First-principles data

formula & case & method & sphere-integrated magnetic moment of the topmost manganese atoms [μ_B] \\
\hline
wurtzite-stannite Cu$_{2}$MnGeS$_{4}$ & (120) surface, CuS-terminated, with MnS and S beneath & r2SCAN & 4.13 \\